GeCrTe3, sheet by HSE -> calculated bandgap 1.00 eV
rocksalt tantalum carbide, (110) surface plane, 14.1-Å-thick slab by r²SCAN -> mean nearest-neighbor separation 2.177 Å, z_max − z_min of the slab's atomic positions 12.62 Å, smallest interatomic separation 2.090 Å
Mo3W4 in I4/mmm, neutral W monovacancy (next to 8 Mo), W-rich limit, 35-atom supercell by r2SCAN+SOC (remark: doubtful: it includes the strain energy of another functional's geometry) -> formation energy E_f 3.29 eV
W3Ag3Ta2 in R-3m by PET-OMat-S (machine-learned potential) -> formation energy from the elements 0.74 eV/atom
B6N3AsP2 in P31m by GFN1-xTB (tight binding) -> mean atomic volume 9.2 A^3/atom
In3Ga3Al2N8 in Cm, Hg substituting for Al (site 1 of 2), 1 in 4 by GGA-PBE (remark: doubtful) -> total spin magnetic moment of the cell 0.992 Bohr magnetons
Al5Ga in C2/m by GGA-PBEsol -> a-axis lattice constant 12.41 Å, unit-cell parameter b 2.911 Å, unit-cell parameter c 5.613 Å, crystallographic density D_x 3.445 g/cc, mean nearest-neighbor separation 2.797 Å, cell angle beta (conventional cell) 103.4 °
Ti5Ge3 in P63/mcm, neutral Ge on the Ti site (8-fold site), Ti-rich limit, 32-atom supercell by GGA-PBEsol -> formation energy E_f 4.07 eV